Simulation summary

the (22-45) twin boundary in WC-type MoP
functional: PBEsol + Landauer transport
remark: the same calculation in r2SCAN missed its lab check on pure metals' clean boundaries
ASR (area-specific resistance): 1.88 fΩ m²
mean probability of electron backscattering at the interface: 57.8 %
Landauer conductance per unit area: 0.3073 ×10¹⁵ S/m²